Computed values

## single layer of SnS-type PbSnSeTe with Sn and Se in the upper sublayer and Pb and Te in the lower sublayer, optimized from a polar starting geometry
LDA results
remark: not checked against measurements
lattice constant along the armchair axis: 4.482 Å
lattice constant along the zigzag axis: 4.351 Å
thickness between its outer atomic planes: 2.97 Å
polar displacement of the metals along the armchair axis: 0.218 Å
in-plane 2D polarization: 182 pC/m
electrostatic potential step (vacuum above minus below): -0.282 V

## amorphous In-Zn oxide (In:Zn = 1:2), O atom (bonded to 2 In and 2 Zn; 3.64 Å from the defect) at an O vacancy (charge +2; the missing O was bonded to 2 In and 2 Zn; nearest metals In at 2.2 Å, Zn at 2.2 Å, In at 2.3 Å, Zn at 2.8 Å and Zn at 3.4 Å)
r2SCAN results
remark: not checked against measurements; a learned potential made the glass; without the cell's charged background, about 0.2 eV higher per unit of positive charge; with the core hole its sign may differ
initial-state O 1s binding-energy shift (relative to its element's mean in the defect-free film): 0.17 eV
initial-state O 1s binding-energy shift (relative to the same atom without the defect): 0.17 eV

## fluorine-passivated α-Al₂O₃(0001) with 15.3 fluorine atoms per nm², top Al atom (originally bonded to 3 O and 3 F) carrying 3 acnac (the surface has 3 F fewer; acnac = 4-iminopent-2-en-2-olate), surface unit cell of 1.37 nm²
r2SCAN+rVV10 results
remark: a state may be metastable
Bader charge of the Al atom: 2.59 e
total Bader charge of the ligands: -2.47 e
outward displacement of the Al atom: 4.66 Å
number of the Al atom's remaining bonds to the surface: 0

## ordered Mg₀.₂₅Zn₀.₇₅Se (space group P4̄3m), P interstitial, alloy with an ordered atomic arrangement
r2SCAN with HSE06 band edges results
remark: a lower state may be missing
zero phonon line (hole capture at charge 0): 1.46 eV
relaxation energy (hole capture at charge 0): 1.14 eV